CaLa2O6Zr in P21/c, monoclinic was studied in GGA-PBEsol, where its polycrystalline shear modulus in the Voigt-Reuss-Hill approximation equals 63.15 GPa, its modulus of elasticity (Hill average) equals 164.5 GPa, its Voigt-Reuss-Hill Poisson ratio ν_VRH equals 0.302, its longitudinal sound speed in the polycrystalline material equals 6.164 km/s and its transverse elastic wave velocity in the polycrystal equals 3.282 km/s.
Within DFT-LDA, A15 Mo3Sn is found to have a near-Fermi-level density of states (DOS, window half-width ≈ 0.4 eV) of 0.582 states/eV per atom.
A nanosheet of CaI6Sr2 in C2/m, monoclinic (1-layer) was studied in TASK, where its computed minimum vertical band gap equals 5.899 eV.
Within r²SCAN+SOC, ordered Sn0.125Ge0.625Si0.25 in Amm2, orthorhombic is found to have a computed highest occupied to lowest unoccupied eigenvalue gap of 0.000 eV.
Within PET-OMat-S (machine-learned potential), LaRh2SbAs in P4/nmm is found to have a bulk modulus of 117 GPa.
Te_Sb in CsSbSn in P63mc, hexagonal (1-in-8 replacement) was studied in r²SCAN, where its substitution energy equals -0.02 eV.
Co4FePt (10-10) in P6/mmm, hexagonal (13.8 Å thin film) was studied in BEEF-vdW, where its computed Eg equals 0.00 eV.
Pb_Au (site 2 of 2) in Au3O6Tl in C2/m, monoclinic (1-in-9 replacement) was studied in r²SCAN+rVV10, where its unit-cell edge length a equals 10.72 Å, its length of lattice vector b equals 6.856 Å, its unit-cell parameter c equals 3.916 Å, its doped-site bond distance d_avg, averaged over the 4 nearest neighbours equals 2.267 Å and its ΔV/V (per-atom volumes) equals 0.255 %.
Within HISS, Sc_La in FeLa in R-3m, rhombohedral (1-in-14 replacement) is found to have a near-Fermi-level density of states (DOS, window half-width ≈ 0.4 eV) of 0.647 states/eV per atom, a spin polarisation near the Fermi level of -13.18 %, a total spin magnetic moment of the cell of 27.76 Bohr magnetons and a maximum site-projected spin moment of 2.825 Bohr magnetons.
OSrTeZn (11-20) in P63mc, hexagonal (4.2 Å thin film) was studied in N12, where its EA equals 2.02 eV.
Within MACE-MPA-0 (machine-learned potential), LaPd4Sn6 in I-42m is found to have a wavenumber of the lowest-lying optical phonon at the Brillouin zone centre (negative if imaginary) of 43.26 1/cm.
Within r²SCAN+D3(BJ)-ATM, Hf_Ca (next to 3 Ba, 1 Ca and 4 Sr) in Ba2Ca3Sr2 in R-3m, rhombohedral (1-in-12 replacement) is found to have a near-Fermi-level density of states (DOS, window half-width ≈ 0.4 eV) of 1.399 states/eV per atom.
W_Ti (12-fold site) in CGa2Ti6 in P4/mmm, tetragonal (1-in-24 replacement) was studied in GGA-PBEsol, where its substitution energy equals 0.50 eV.
A slab model of the (100) surface of CuTiW (thickness: approx. 8 Å, indexing: ordered cell, substitution: Ag for outermost Cu) was studied in HSE12s (remark: doubtful: the cells may be in different spin or electronic states, so their differences needn't come from the stated change), where its vacuum work function equals 3.80 eV.
Vac_Pd^0 (12-fold site) in GePd5Sn in P4/mmm, tetragonal (relative to the pure elements, supercell of 28 atoms) was studied in r²SCAN+D3(BJ)-ATM, where its formation energy E_f equals 1.28 eV.
P_O (6-fold site) in Cu2O3Sr in Cmmm, orthorhombic (1-in-18 replacement) was studied in HSE, where its substitution energy equals 4.92 eV.
W substituting for Zr in ZrO2 in P42/nmc (1 in 8) was studied in rMGGAC, where its total spin magnetic moment of the cell equals 2 Bohr magnetons and its maximum site-projected spin moment equals 1.544 Bohr magnetons.
Within r²SCAN, Pt5Ti (100) in Cmmm, orthorhombic (9.7 Å thin film) is found to have an average nearest-neighbor distance ⟨dNN⟩ of 2.667 Å, a separation of the film's two opposite outermost atomic planes of 7.664 Å and a minimum distance between any two atoms of 2.603 Å.
A nanosheet of BrRhTe in P3m1, trigonal (N = 2 layers) was studied in LDA+SOC (remark: doubtful), where its EA equals 4.20 eV.
O4TiV (010) in P21/m, monoclinic (5.5 Å thin film) was studied in HISS (remark: doubtful), where its ionization energy equals 7.43 eV.
NbNi4P2 in P42/mnm, tetragonal was studied in GGA-PBEsol (remark: without LO-TO splitting), where its ω_max(Γ) equals 436 1/cm.
O_F (next to 1 Co) in BiCo2F9 in P321, trigonal (1-in-27 replacement) was studied in r²SCAN (remark: not the ground state; doubtful: the cells may differ in a second way, such as a distortion that only some of them made, so their differences needn't come from the stated change), where its unit-cell parameter c equals 7.322 Å and its ΔV/V (per-atom volumes) equals -0.233 %.
Within r²SCAN, Ge4Mo3Si4Ta in Pm, monoclinic is found to have a formation energy from the elements of -0.27 eV atom⁻¹.
NbNi2Zn3 in P4/mmm, tetragonal was studied in r²SCAN, where its formation energy from the elements equals -0.19 eV atom⁻¹.
Within r²SCAN, N2TeZr2 in P63/mmc, hexagonal is found to have a formation energy from the elements of -1.66 eV atom⁻¹.
Within GGA-PBEsol, Al2CaZn4 (101) in I4/mmm, tetragonal (4.1 Å thin film) (remark: doubtful) is found to have a vacuum work function of 4.50 eV.
Vac_Ni^0 in AlNiRuTi in F-43m, cubic (supercell of 32 atoms) was studied in GGA-PBEsol, where its near-Fermi-level density of states (DOS, window half-width ≈ 0.4 eV) equals 0.582 states/eV per atom.
Cr4Ru in I4/m, tetragonal was studied in GGA-PBEsol, where its bulk modulus equals 291 GPa.
Within rev-vdW-DF2, Ge3HfPd3Sc2 (010) in Amm2, orthorhombic (11.6 Å thin film) is found to have a vacuum work function of 3.69 eV.
As_O (site 2 of 3) in magnesium monoxide in Ibam, orthorhombic (1-in-24 replacement) was studied in HSE, where its computed highest occupied to lowest unoccupied eigenvalue gap equals 1.545 eV, its total spin magnetic moment of the cell equals 1 Bohr magnetons and its maximum site-projected spin moment equals 0.387 Bohr magnetons.
Within r²SCAN, Zn_Si (site 2 of 2) in Ru5Si4Ti in P4/mmm, tetragonal (1-in-16 replacement) (remark: doubtful) is found to have a substitution energy of 0.42 eV.
Ca substituting for Ba in Ba3Nb4O12 in Im-3m (1 in 6) was studied in BEEF-vdW (remark: doubtful), where its near-Fermi-level density of states (DOS, window half-width ≈ 0.4 eV) equals 0.184 states/eV per atom.